Calculated properties

| formula | method | remark | thermoelectric power at room temperature [uV/K] |
|---|---|---|---|
| non-crystalline W-B-Ta (26 at.% B and 24 at.% Ta, balance W) | r²SCAN | a learned potential made the glass; not converged | 0.0 |
| amorphous Ta73Ni27 | r²SCAN | a learned potential made the glass; some cells are partly ordered; not converged | 1.7 |
| amorphous Zr50Si31Ti19 | r²SCAN | a learned potential made the glass; not converged | -0.3 |
| glassy Mo₇N₃ | r²SCAN | a learned potential made the glass; some cells are partly ordered; not converged | 1.3 |
| glassy W-N-Si (39 at.% N and 5 at.% Si, balance W) | r²SCAN | a learned potential made the glass; not converged | -1.6 |
| non-crystalline Zr-Cu-Ti (33 at.% Cu and 28 at.% Ti, balance Zr) | r²SCAN | a learned potential made the glass; some cells are partly ordered; not converged | 1.7 |
| non-crystalline W-Ni-P-Ta (25 at.% Ni, 25 at.% P and 20 at.% Ta, balance W) | r²SCAN | a learned potential made the glass; not converged | -1.3 |
| amorphous Mg70Zn27Ag3 | r²SCAN | a learned potential made the glass; not converged | -5.7 |
| non-crystalline W-Si-Al (29 at.% Si and 6 at.% Al, balance W) | r²SCAN | a learned potential made the glass; some cells are partly ordered; not converged | -4.6 |
| non-crystalline W-B-Ta (32 at.% B and 23 at.% Ta, balance W) | r²SCAN | a learned potential made the glass; not converged | -4.5 |
| non-crystalline NiTi | r²SCAN | a learned potential made the glass; not converged | 4.1 |
| amorphous W60Si20N20 | r²SCAN | a learned potential made the glass; not converged | -1.0 |
| non-crystalline Ti-Zr-Al (32 at.% Zr and 12 at.% Al, balance Ti) | r²SCAN | a learned potential made the glass; some cells are partly ordered; not converged | 2.3 |
| amorphous Cu50Hf50 | r²SCAN | a learned potential made the glass; not converged | 3.4 |
| non-crystalline Ni-W-B (38 at.% W and 12 at.% B, balance Ni) | r²SCAN | a learned potential made the glass; not converged | 2.9 |
| non-crystalline W-Ni-Al (37 at.% Ni and 11 at.% Al, balance W) | r²SCAN | a learned potential made the glass; some cells are partly ordered; not converged | 1.8 |
| amorphous W76B24 | r²SCAN | a learned potential made the glass; not converged | -3.1 |